Task: estimate the HISS result for the neutral point defect $\mathrm{Zn_{La}}$ in Ba-La-Zn compound BaLa$_2$Zn$_3$ [No. 123] (supercell size: 24 atoms).
Answer: average DOS within approximately ±0.4 eV of the Fermi level 0.695 states/eV per atom